First-principles data

Calculations on HI3K4 (space group P4/mmm) (on the lattice of K4HBr3) with DFT (PBEsol) yield a mean nearest-neighbour (NN) spacing of 3.032 Å and an average I-site bond length (6 nearest neighbors) of 3.268 Å.
With DFT (PBE), we obtain for MnVZr (space group Imma) (+1.5% uniaxial strain along [010], other dimensions held) a mean nearest-neighbour (NN) spacing of 2.659 Å, a minimum first-shell coordination distance d_min of Mn of 2.530 Å and a distance from manganese to the furthest atom in its first coordination sphere of 2.538 Å.
With DFT (PBE), we obtain for O6Si2Ti (space group C2) (on the lattice of Si2GeO6) a mean nearest-neighbour (NN) spacing of 1.649 Å.
With DFT (PBE), we obtain for LuO3Y (space group P3m1) (on the lattice of LaYO3) a mean nearest-neighbour (NN) spacing of 2.322 Å and an average Lu-site bond length (7 nearest neighbors) of 2.470 Å.
With DFT (PBEsol), we obtain for Mg4O7Zn3 (space group R-3m) (+2.25% uniaxial strain along [0001], other dimensions held) a mean nearest-neighbour (NN) spacing of 2.125 Å, a minimum first-shell coordination distance d_min of O of 2.114 Å and a distance from oxygen to the furthest atom in its first coordination sphere of 2.157 Å.
Calculations on AgNi4Zr (space group F-43m) (on the lattice of ZrNi4Zn) with DFT (PBEsol) yield a mean nearest-neighbour (NN) spacing of 2.493 Å and an average Ag-site bond length (16 nearest neighbors) of 2.802 Å.
Calculations on Co4N (space group Pm-3m) (+2.25% shear strain between [001] and [110]) with DFT (PBE) yield a mean nearest-neighbour (NN) spacing of 2.016 Å, a minimum first-shell coordination distance d_min of N of 1.866 Å and a distance from nitrogen to the furthest atom in its first coordination sphere of 1.866 Å.
Calculations on a free-standing 2D crystal of CrGeTe3 (+2.4% biaxial strain in its plane) with DFT (PBEsol) yield a mean nearest-neighbour (NN) spacing of 2.604 Å, a geometric thickness (center to center of the outermost atoms) of 3.310 Å, a minimum first-shell coordination distance d_min of Te of 2.626 Å and a distance from tellurium to the furthest atom in its first coordination sphere of 2.749 Å.
Calculations on a free-standing 2D crystal of Bi2MnSe4 with DFT (PBEsol) yield a mean nearest-neighbour (NN) spacing of 2.767 Å, a geometric thickness (center to center of the outermost atoms) of 10.02 Å, a lattice parameter along the a axis of 4.021 Å and an average Se-site bond length (3 nearest neighbors) of 2.759 Å.
Calculations on C2Mn6PtRu (space group P4/mmm) (on the lattice of Mn6RuPtN2) with DFT (PBEsol) (remark: doubtful) yield a mean nearest-neighbour (NN) spacing of 2.047 Å and an average C-site bond length (6 nearest neighbors) of 1.904 Å.
With DFT (PBE), we obtain for Sc2GaN3 (space group I4/mmm) (on the lattice of Sc2InN3) a mean nearest-neighbour (NN) spacing of 2.248 Å and an average Ga-site bond length (6 nearest neighbors) of 2.279 Å.
With DFT (PBEsol), we obtain for O9Pb3SnTi2 (space group P4mm) (+1.5% biaxial strain in the (001) plane, other dimensions held) a mean nearest-neighbour (NN) spacing of 2.061 Å, a minimum first-shell coordination distance d_min of Sn of 1.993 Å and a distance from tin to the furthest atom in its first coordination sphere of 2.051 Å.
Calculations on HfSnTe2Se2 (space group C2) (+1.5% uniaxial strain along [100], other dimensions held) with DFT (r2SCAN) yield a mean nearest-neighbour (NN) spacing of 2.601 Å, a minimum first-shell coordination distance d_min of Hf of 2.510 Å and a distance from hafnium to the furthest atom in its first coordination sphere of 2.748 Å.
Calculations on Ir2NbO8Ru (space group Imm2) (+1.5% shear strain between [100] and [010]) with DFT (PBEsol) yield a mean nearest-neighbour (NN) spacing of 1.971 Å, a minimum first-shell coordination distance d_min of O of 1.939 Å and a distance from oxygen to the furthest atom in its first coordination sphere of 2.059 Å.
Calculations on GeO2 (space group C2221) with DFT (PBEsol) (remark: doubtful) yield a mean nearest-neighbour (NN) spacing of 1.757 Å, a lattice parameter b of 9.053 Å and an average Ge-site bond length (4 nearest neighbors) of 1.764 Å.
With DFT (r2SCAN), we obtain for AlZr2NbO8 (space group I-4) (-3% uniaxial strain along [001], other dimensions held) a mean nearest-neighbour (NN) spacing of 1.888 Å, a minimum first-shell coordination distance d_min of Zr of 2.101 Å and a distance from zirconium to the furthest atom in its first coordination sphere of 2.280 Å.
With PBE+D3(BJ), we obtain for SSeTe2Zr2 (space group P3m1) (+4.5% shear strain between [11-20] and [1-100]) a mean nearest-neighbour (NN) spacing of 2.695 Å, a minimum first-shell coordination distance d_min of Te of 2.879 Å and a distance from tellurium to the furthest atom in its first coordination sphere of 2.940 Å.
With DFT (PBEsol), we obtain for SbSe3 (space group P4/mmm) (+3.6% shear strain between [001] and [100]) a mean nearest-neighbour (NN) spacing of 2.811 Å, a minimum first-shell coordination distance d_min of Se of 2.794 Å and a distance from selenium to the furthest atom in its first coordination sphere of 2.888 Å.
With DFT (PBE), we obtain for HfO8Sn3 (space group C2/m) (on the lattice of HfTi3O8) a mean nearest-neighbour (NN) spacing of 2.016 Å and an average Sn-site bond length (6 nearest neighbors) of 2.019 Å.
With DFT (LDA), we obtain for O6Si2Sn (space group C2) (+2% uniaxial strain along [100], other dimensions held) a mean nearest-neighbour (NN) spacing of 1.654 Å, a minimum first-shell coordination distance d_min of Si of 1.615 Å and a distance from silicon to the furthest atom in its first coordination sphere of 1.633 Å.
Calculations on a free-standing 2D crystal of ReS4Ti with DFT (PBEsol) yield a mean nearest-neighbour (NN) spacing of 2.371 Å, a geometric thickness (center to center of the outermost atoms) of 3.076 Å, a lattice parameter along the a axis of 3.157 Å, a lattice parameter b of 5.555 Å and an average Ti-site bond length (6 nearest neighbors) of 2.401 Å.
Calculations on Ba2HfO6Zr (space group Fm-3m) (on the lattice of Ba2ZrTiO6) with DFT (PBE) yield a mean nearest-neighbour (NN) spacing of 2.226 Å and an average Hf-site bond length (6 nearest neighbors) of 2.052 Å.
With DFT (PBE), we obtain for PbSrTi2O6 (space group Pmm2) (on the lattice of BaSrTi2O6) a mean nearest-neighbour (NN) spacing of 2.030 Å and an average Pb-site bond length (12 nearest neighbors) of 2.885 Å.
Calculations on S2Se2SnW (space group P-6m2) (on the lattice of WVS2Se2) with PBE+D3(BJ) yield a mean nearest-neighbour (NN) spacing of 2.511 Å and an average Sn-site bond length (6 nearest neighbors) of 2.501 Å.